| Compound | Symmetry | Functional | Isochoric specific heat at 298 K [J/(g K)] |
|---|---|---|---|
| K3Ta3Si2O13 | P-62m | r²SCAN | 0.420 |
| Sr3Fe3TaSi2O14 | P321 | r²SCAN+U | 0.473 |
| LaMgAuP2 | P3m1 | r²SCAN | 0.274 |
| Cs2SrCd2Te4 | C2/m | r²SCAN+rVV10 | 0.203 |
| BiMgO(PO4) | P21/c | r²SCAN | 0.405 |
| CrMoF6 | R-3 | r²SCAN+U | 0.616 |
| YTeO3(NO3) | Cmce | r²SCAN+rVV10 | 0.478 |
| Na2BeGeO4 | P21/c | r²SCAN | 0.749 |
| MgSeO4 | Cmcm | r²SCAN | 0.633 |
| Be2PN3 | Cmc21 | r²SCAN | 0.798 |
| KPH2S2 | C2/c | r²SCAN | 0.729 |
| LiBaZr2F11 | I4/m | r²SCAN | 0.584 |